First-principles data

layered hexagonal (held flat) AlN with Zn on 8.33% of the cation sites and Ti on 8.33% of the cation sites (clamped to the wurtzite phase's (0001) plane at +3% biaxial strain, one quasi-random Al40Zn4Ti4N48 cell) was studied in DFT-PBEsol (remark: not checked against measurements), where its cell parameter a equals 3.239 Å and its lattice constant c equals 4.315 Å.
Within r2SCAN+rVV10, an anatase TiO₂/HfO₂ (001) superlattice (5 and 1 cation planes in turn, stress-free, space group C2, the ideal anatase cell's axes a ≤ b) (remark: not checked against measurements) is found to have a lattice parameter along the a axis of 3.811 Å, a b-axis length of 3.811 Å, a lattice parameter c of 9.697 Å and a volume per formula unit of 35.20 Å³.
layered hexagonal (held flat) AlN with Ca on 16.7% of the cation sites and Hf on 16.7% of the cation sites (clamped to the wurtzite phase's (0001) plane at 0% biaxial strain, one quasi-random Al32Ca8Hf8N48 cell) was studied in DFT (LDA) (remark: not checked against measurements), where its cell parameter a equals 3.277 Å and its lattice constant c equals 4.555 Å.
perovskite CaTiO3 with 4 Sr for Ca and 4 Hf for Ti in 8 formula units (one quasi-random cell, stress-free, space group P1, pseudocubic axes a ≤ b ≤ c) was studied in DFT (LDA) (remark: not checked against measurements), where its lattice parameter along the a axis equals 3.892 Å, its b-axis length equals 3.910 Å, its lattice parameter c equals 3.941 Å and its volume per formula unit equals 59.96 Å³.
Within DFT-PBEsol, magnesium and molybdenum co-doped GaN, rocksalt phase, at 25% and 8.33% of the cation sites, respectively (stress-free, one quasi-random Ga32Mg12Mo4N48 cell) (remark: not checked against measurements) is found to have a cell parameter a of 4.274 Å.
polar orthorhombic (Pca21) Hf0.5Zr0.5O2 with Ba on 6.25% of the cation sites and Nb on 12.5% of the cation sites (stress-free, one quasi-random Hf13Zr13Nb4Ba2O64 cell) was studied in DFT (LDA) (remark: not checked against measurements), where its cell parameter a equals 5.230 Å, its b-axis lattice constant equals 5.034 Å and its lattice constant c equals 5.035 Å.
rock salt AlN with Be on 8.33% of the cation sites and Zr on 8.33% of the cation sites (stress-free, one quasi-random Al40Be4Zr4N48 cell) was studied in DFT-PBEsol (remark: not checked against measurements), where its cell parameter a equals 4.102 Å.
Within DFT-PBEsol, KNbO₃ (perovskite) ((111) film at 0% biaxial strain, space group Cm, pseudocubic axes a ≤ b ≤ c) (remark: not checked against measurements; functionals give different space groups) is found to have a lattice parameter along the a axis of 3.997 Å, a b-axis length of 4.008 Å, a lattice parameter c of 4.008 Å, a volume per formula unit of 64.21 Å³, a mean angle subtended at a shared anion by adjacent octahedral cations of 171.8 deg and a maximum angular distortion of the unit cell from 90° of 0.1 deg.